Formula  Symmetry  Case  Method  Remark  Surface energy σ [J/m²]
BaCrO4(001) surface  I-42m  spin polarisation off  r²SCAN+rVV10  -  0.5
YThH4(112) surface  P4/mmm  -  r²SCAN+rVV10  -  1.5
BaInSiH(01-11) surface  P3m1  -  r²SCAN+rVV10  may be polar  1.0
LiAlGeSe4  I222  (101) surface  r²SCAN+rVV10  -  0.2
Li2Sr3Rh7(01-18) surface  R-3m  -  r2SCAN meta-GGA  -  1.2
YTiSi(001) surface  P4/nmm  -  r2SCAN meta-GGA  -  0.8
LiYSi(10-11) surface  P-62m  -  r²SCAN+rVV10  -  1.4
HfZr2(20-1) surface  C2/m  -  r2SCAN meta-GGA  -  1.8
Ni2Be(101) surface  I4/mmm  spin polarisation off  GGA-PBE  -  2.4
AuGa2  Fm-3m  (100) surface  GGA-PBE  -  0.7
antiperovskite Sc3InN  Pm-3m  (110) surface  GGA-PBE  -  1.7
MgPd2Sb(110) surface  Fm-3m  -  r2SCAN meta-GGA  -  0.8
YZr2Mo6(0001) surface  P-3m1  same facet, different termination  GGA-PBE  -  1.9
Pt3Cu(130) surface  Cmmm  -  r2SCAN meta-GGA  -  2.0
Lu3InSe6(001) surface  Fdd2  -  r²SCAN+rVV10  -  0.5
NbAs(10-11) surface  P-6m2  -  r²SCAN+rVV10  -  2.2
Zn4P6ON12(211) surface  I-43m  -  r2SCAN meta-GGA  -  2.0
SrBe3O4(10-12) surface  P-62c  -  r²SCAN+rVV10  -  1.6
ThZn2(0001) surface  P6/mmm  -  GGA-PBE  -  1.2
Pt5PbP(111) surface  P4/mmm  -  r2SCAN meta-GGA  -  1.0
rock-salt InSe(100) surface  Fm-3m  -  GGA-PBE  -  0.2
TiGeSb(001) surface  P4/nmm  -  r2SCAN meta-GGA  -  0.9
AcSi2(11-20) surface  P6/mmm  -  GGA-PBE  -  0.6
Si2N3H(111) surface  Cmc21  -  r²SCAN+rVV10  -  2.3